Calculated properties

GdNiSi (Pnma) by DFT (r2SCAN) → bulk modulus 108 GPa
Be2SZr2 (No. 187) by DFT (r2SCAN) → bulk modulus 129 GPa
Al5Mo (No. 167) by DFT (r2SCAN) → bulk modulus 132 GPa
GeNiTi (No. 194) by DFT (r2SCAN) → bulk modulus 167 GPa
Heusler ScCu2Ga (Fm-3m) by DFT-PBE → bulk modulus 106 GPa
B4CoHf2W (No. 71) by DFT-PBE → bulk modulus 216 GPa
NdPd4Sb12 (No. 204) by DFT (r2SCAN) → bulk modulus 77 GPa
BIr4Mg4P (No. 5), spin polarisation off by DFT (r2SCAN) → bulk modulus 129 GPa
YbPt (Pm-3m) by DFT-PBE → bulk modulus 90 GPa
LuZnSn (P63/mmc) by DFT (r2SCAN) → bulk modulus 73 GPa
KPt2Zn3 (No. 191) by DFT (r2SCAN) → bulk modulus 76 GPa
HgMgPd (No. 164) by DFT (r2SCAN) → bulk modulus 95 GPa